Computed values

r2SCAN+U run on Rb2Mn(SeO4)2·6H2O (space group P21/c) finished: mean Bader charge (Rb) = 0.90 e, mean Bader charge (Mn) = 1.61 e, mean Bader charge (H) = 0.64 e, mean Bader charge (Se) = 2.95 e, mean Bader charge (O) = -1.21 e
r2SCAN+rVV10 run on Sr2AuPaS5 (space group Cmc21) finished: mean Bader charge (Sr) = 1.55 e, mean Bader charge (Au) = 0.03 e, mean Bader charge (Pa) = 2.29 e, mean Bader charge (S) = -1.08 e
r2SCAN+U run on CuAs2O6 (space group C2/m) finished: mean Bader charge (Cu) = 1.39 e, mean Bader charge (As) = 2.89 e, mean Bader charge (O) = -1.19 e
r2SCAN run on SrAcGa3 (space group Cmcm) finished: mean Bader charge (Sr) = 1.31 e, mean Bader charge (Ac) = 1.60 e, mean Bader charge (Ga) = -0.97 e
r2SCAN+rVV10 run on Cs3Rb3BaI8 (space group R-3m) finished: mean Bader charge (Cs) = 0.82 e, mean Bader charge (Rb) = 0.83 e, mean Bader charge (Ba) = 1.50 e, mean Bader charge (I) = -0.81 e
r2SCAN+rVV10 run on C16H10F2O3 (space group P-1) finished: mean Bader charge (C) = 0.26 e, mean Bader charge (H) = 0.08 e, mean Bader charge (O) = -1.17 e, mean Bader charge (F) = -0.69 e
r2SCAN run on Rh2ZnGa (space group P4/mmm) finished: mean Bader charge (Rh) = -0.57 e, mean Bader charge (Zn) = 0.51 e, mean Bader charge (Ga) = 0.64 e
r2SCAN run on neodymium(III) tungstate (Nd2W3O12) (space group C2/c) finished: mean Bader charge (Nd) = 2.35 e, mean Bader charge (W) = 3.02 e, mean Bader charge (O) = -1.15 e
r2SCAN run on Sc6P3Se2S (space group C2/m) finished: mean Bader charge (Sc) = 1.67 e, mean Bader charge (P) = -1.90 e, mean Bader charge (Se) = -1.41 e, mean Bader charge (S) = -1.50 e
r2SCAN run on Pd6Ag5S (space group Immm) finished: mean Bader charge (Pd) = -0.03 e, mean Bader charge (Ag) = 0.10 e, mean Bader charge (S) = -0.34 e
r2SCAN+U run on Sr3YMn2O8 (space group Amm2) finished: mean Bader charge (Sr) = 1.59 e, mean Bader charge (Y) = 2.22 e, mean Bader charge (Mn) = 1.88 e, mean Bader charge (O) = -1.34 e
r2SCAN run on CaCuGaGe2 (space group I-4m2) finished: mean Bader charge (Ca) = 1.41 e, mean Bader charge (Cu) = -0.14 e, mean Bader charge (Ga) = 0.14 e, mean Bader charge (Ge) = -0.71 e